rock-salt titanium nitride, neutral carbon at an interstitial site, supercell size: 32 atoms by PBEsol => maximum atomic displacement in the host lattice 1.285 Å
3R-MoSSe (R3m) by optB86b-vdW => me* 0.59 mₑ
ordered Ga₀.₄Al₀.₆ (C2/m, No. 12), substitutional zinc impurity at the gallium site, 1 out of 16 by PBE (remark: doubtful) => average DOS within approximately ±0.4 eV of the Fermi level 0.371 states/eV per atom
T′-phase lanthanum cuprate, (100) facet, 4.0 Å thin film by PBE => average nearest-neighbour interatomic distance 2.118 Å, separation of the film's two opposite outermost atomic planes 2.057 Å, minimum nearest-neighbour distance 1.887 Å